Simulation summary

r2SCAN gives the (010) Pt4GeSi surface in C2/m (8.0 Å film) a DOS near E_F (about ±0.2 eV) of 0.490 states/eV per atom. PBE gives the (010) VTaP2 surface in Imm2 (6.6 Å film) a DOS near E_F (about ±0.2 eV) of 0.625 states/eV per atom. PBE gives the (010) Al6TaTi surface in C2/m (7.6 Å film) a DOS near E_F (about ±0.2 eV) of 0.624 states/eV per atom. optB86b-vdW gives 1T-TiSe2 a DOS near E_F (about ±0.2 eV) of 0.318 states/eV per atom and an average electron speed at the Fermi level of 4.181 10⁵ m/s. revPBE predicts that a film, in (10-10) orientation, of Ru (about 7 Å thick) has a DOS near E_F (about ±0.2 eV) of 1.469 states/eV per atom. PBEsol gives the (010) Ni2Ge surface in Pnma (7.6 Å film) a DOS near E_F (about ±0.2 eV) of 0.630 states/eV per atom. vdW-DF-C09 gives face-centered cubic Rh a DOS near E_F (about ±0.2 eV) of 1.315 states/eV per atom and an average electron speed at the Fermi level of 6.110 10⁵ m/s. PBE+D4 gives the (001) GaAu surface in Pnma (9.7 Å film) (remark: doubtful) a DOS near E_F (about ±0.2 eV) of 0.476 states/eV per atom. PBEsol gives the (111) fluorite-type CoSi2 surface (6.2 Å film) a DOS near E_F (about ±0.2 eV) of 0.585 states/eV per atom. LDA gives TiNiSi4 in R-3m a DOS near E_F (about ±0.2 eV) of 0.343 states/eV per atom. r2SCAN+rVV10 predicts that the (100) surface of CoNi2Si6 in Immm (3.8 Å film) (remark: doubtful) has a DOS near E_F (about ±0.2 eV) of 0.286 states/eV per atom. PBEsol predicts that the (110) ThSi2-type BaGe2 surface (6.7 Å film) has a DOS near E_F (about ±0.2 eV) of 0.321 states/eV per atom.